r²SCAN+rVV10 gives rhombohedral Sb2Se3 (space group R-3m) a theoretical Eg of 0.15 eV. When Sb2Se3 (orthorhombic, Pnma) is measured, the band gap is 1.2 eV (0 K, approximate).

r²SCAN+rVV10 gives Bi3O2S2F (space group I4mm) a theoretical Eg of 0.97 eV.

r²SCAN+rVV10 gives Bi3AgLi8 (space group P63/mcm) (remark: without spin-orbit coupling) a theoretical Eg of 0.26 eV.

r2SCAN predicts that V9AgY2S18 (space group C2/m) has a theoretical Eg of 0.00 eV.

HSE06 gives Zn3Fe2GeS8 (space group Pc) a theoretical Eg of 2.39 eV.

r²SCAN+U predicts that V2IrO5 (space group Pm) has a theoretical Eg of 0.00 eV.

HSE06 gives Li6ZnV3O3H6F23 (space group P3) a theoretical Eg of 4.97 eV.

HSE06 predicts that RhMnLiO4 (space group P4122) has a theoretical Eg of 2.72 eV.